Computed values

Within PET-OMAD-S (machine-learned potential), the Y-Zn-Al compound Y$_2$ZnAl (Imm2) is found to have a bulk elastic modulus of 58 GPa. IrO2 (P42/mnm) was studied in mBEEF, where its density of states within about 0.2 eV of the Fermi energy equals 0.480 states/eV per atom. ordered Ta$_{1.5}$Nb$_{0.5}$W (P4/mmm) was studied in LDA (VWN), where its calculated VBM–CBM gap equals 0.0 eV. Al$_4$SiGe$_3$P$_4$ (Cm) (-2% (001) biaxial strain) was studied in HSE06, where its calculated minimum vertical band gap equals 1.518 eV. Within mBEEF, CaLa2Mg (P4/mmm) is found to have a cell volume per atom of 36 Å³/atom. Ba2AuO2Br (R-3m) was studied in PET-OMAD-S (machine-learned potential), where its bulk elastic modulus equals 44 GPa. Within r²SCAN-L, the Nb-Pt-Pd compound Nb$_2$PtPd (P4/mmm) (remark: doubtful) is found to have an average v$_F$ of 4.890 10⁵ m/s. Mg$_2$Zn$_2$SSe$_3$ (P3m1) was studied in rVV10, where its heat of formation equals -1.0 eV/atom. Mg5Y3 (I4/mmm) was studied in vdW-DF2, where its cell volume per atom equals 26 Å³/atom. LuNbS₄ (C2/c) was studied in BEEF-vdW (remark: doubtful: it includes the strain energy of another functional's geometry), where its heat of formation equals -1.3 eV/atom. Within PBEsol, CuPd (P-6m2) is found to have a bulk elastic modulus of 185 GPa. CaInVF$_6$ (calcium indium vanadium fluoride) (P312) was studied in r2SCAN, where its lowest optical-branch frequency at the BZ center (negative for an imaginary mode) equals 48.35 cm⁻¹. TaCrIr10 (C2/m) was studied in SevenNet-0 (machine-learned potential), where its cell volume per atom equals 15 Å³/atom. Within HSE06, Ba$_2$Zn$_2$AsSbF$_2$ (P4mm) is found to have an electron band mass of 0.19 mₑ. Within PBEsol, the Co-Sn-Pb compound Co$_2$SnPb$_3$ (Fmm2) is found to have a cell volume per atom of 20 Å³/atom. Within r2SCAN, L21 Co$_2$FeAl (-3.6% [001] uniaxial strain) is found to have a cell volume per atom of 11 Å³/atom. CdHgZn2S4 (P3m1) was studied in LDA (remark: doubtful: it includes the strain energy of another functional's geometry), where its heat of formation equals -0.6 eV/atom. monoclinic NiP$_2$ (+3% (010) biaxial strain) was studied in r2SCAN, where its calculated minimum vertical band gap equals 0.612 eV. In experiments on unstrained NiP2 (monoclinic, C2/c), the band gap is 0.5 eV (polycrystal, thermal gap, extrapolated to 0 K, resistivity versus temperature). Within EAM (force field), the W-Pd-Pt compound WPdPt (Cmcm) (+1.2% (100) biaxial strain) is found to have a cell volume per atom of 16 Å³/atom. MgAcGeBr (R-3m) (under an applied pressure of 0.5 GPa) was studied in r²SCAN+D3(BJ), where its length of lattice vector a equals 4.541 angstrom, its c-axis length equals 40.47 angstrom, its crystallographic density D$_x$ equals 5.567 g cm⁻³, its mean distance to the closest neighbouring atom equals 2.955 angstrom, its shortest bond length from Mg to its first coordination sphere equals 2.747 angstrom and its distance from Mg to its farthest first-shell neighbor equals 2.778 angstrom. Lu$_2$TaNbO$_8$ (lutetium tantalum niobium oxide) (I-4) was studied in PBEsol, where its electron band mass equals 2.92 mₑ. the V-Mn compound VMn$_2$ (I4/mmm) was studied in vdW-DF-cx, where its cell volume per atom equals 11 Å³/atom. Within r2SCAN, BeO (beryllium oxide) (I4/m) (+1.5% (001) biaxial strain) is found to have a lowest optical-branch frequency at the BZ center (negative for an imaginary mode) of 255.4 cm⁻¹, an average lattice thermal conductivity at room temperature of 83.48 W/(m K), a lattice thermal conductivity perpendicular to the c axis at room temperature of 70.79 W/(m K), a κ$_L$ along the c axis at room temperature of 108.9 W/(m K) and an orientation-averaged phonon thermal conductivity at room temperature for isotopically pure material of 83.71 W/(m K). Experimentally, unstrained BeO (P63mc) has a thermal conductivity of 2.5 W/(cm K) (approximate). Experimentally, unstrained BeO (alpha, P63mc) has a thermal conductivity of 2.72 W/(cm K), or 272 W/(m K) (300 K). Experimentally, unstrained BeO (bromellite, P63mc) has a thermal conductivity of 370 W/(m K) (in the basal plane). ferroelectric LiTaO3 (R3c) was studied in r²SCAN+D3(BJ)-ATM, where its heat of formation equals -3.0 eV/atom. In the lab, it shows a formation enthalpy of -1419.2 kJ/mol, or -2.9418 eV/atom (hexagonal, 298 K).